Simulation summary

Al2InVBa2S8 in P-42m by HSE06 hybrid DFT => shear modulus (Hill average) 16.36 GPa, Young's modulus (Hill average) 41.86 GPa, elastic constant C11 51.72 GPa, elastic constant C12 16.31 GPa, elastic constant C13 15.63 GPa, elastic constant C33 94.88 GPa
RbSbF4 in C2 by r2SCAN meta-GGA => shear modulus (Hill average) 8.29 GPa, Young's modulus (Hill average) 21.88 GPa, longitudinal speed of sound in a polycrystal 2.771 km/s, transverse speed of sound in a polycrystal 1.428 km/s, elastic Debye temperature 177.5 K
lutetium hafnium titanium nitride LuHfTi2N4 in P2/m by PET-OMat-S (machine-learned potential) => shear modulus (Hill average) 154.3 GPa, Young's modulus (Hill average) 379.1 GPa, Poisson's ratio (Hill average) 0.228, longitudinal speed of sound in a polycrystal 6.779 km/s, transverse speed of sound in a polycrystal 4.022 km/s, elastic Debye temperature 596.4 K
Hg4SSeTe2 in C2/m by PET-OMat-S (machine-learned potential) => shear modulus (Hill average) 14.78 GPa, Young's modulus (Hill average) 40.04 GPa, Poisson's ratio (Hill average) 0.354, longitudinal speed of sound in a polycrystal 2.659 km/s, transverse speed of sound in a polycrystal 1.262 km/s, elastic Debye temperature 142.4 K
Fe4IrRhSi2 in P-4m2 by PET-OMat-S (machine-learned potential) => shear modulus (Hill average) 72.58 GPa, Young's modulus (Hill average) 195.0 GPa, elastic constant C11 317.1 GPa, elastic constant C12 132.7 GPa, elastic constant C13 173.2 GPa, elastic constant C33 276.5 GPa
titanium molybdenum chromium nitride TiMo2CrN4 in P3m1 by MACE-MPA-0 (machine-learned potential) => shear modulus (Hill average) 159.1 GPa, Young's modulus (Hill average) 414.5 GPa, elastic constant C11 538.9 GPa, elastic constant C12 225.1 GPa, elastic constant C13 247.7 GPa, elastic constant C33 652.2 GPa
Cd-Fe-Ir compound CdFeIr2 in Fm-3m by PET-OMat-S (machine-learned potential) => shear modulus (Hill average) 55.50 GPa, Young's modulus (Hill average) 152.3 GPa, elastic constant C11 230.3 GPa, elastic constant C12 181.5 GPa, elastic constant C44 95.32 GPa, Poisson's ratio (Hill average) 0.372
Ta3W2Mo3 in Imm2 by EAM (force field) => shear modulus (Hill average) 103.9 GPa, Young's modulus (Hill average) 273.2 GPa, Poisson's ratio (Hill average) 0.315, longitudinal speed of sound in a polycrystal 5.051 km/s, transverse speed of sound in a polycrystal 2.627 km/s, elastic Debye temperature 343.6 K